Calculations on neutral ruthenium on the aluminum site (Ru_Al) (8-fold site) in RuFe2Al3 in P4/mmm, no. 123 (24-atom cell) with MGGAC yield a mean density of states in a window of roughly ±0.4 eV centred on EF of 0.562 states/eV per atom, a spin polarisation of the electronic states near the Fermi level of -45.23 %, a net μ_spin per cell of 19.7 μB and a largest local spin magnetic moment μ_spin of 2.461 μB.
Calculations on sulfur-site bromine (Br_S) (site 2 of 4) in Nb2MoVS8 in P-6m2, no. 187 (1 in 24) with HSE06+D3(BJ) yield a ΔE_sub of 1.11 eV.
With r2SCAN+D3(BJ), we obtain for TiNb3S8 in P-3m1, no. 164 a calculated electronic band gap of 0.00 eV.
With WC, we obtain for a (100)-oriented surface of MnNi2Zn in I4/mmm, no. 139 (5.6 Å film) an electron work function of 4.31 eV.